Cs2NaCuO2 (space group C2/m) by DFT-PBEsol => Na-site bond length averaged over the 2 nearest neighbours 2.196 angstrom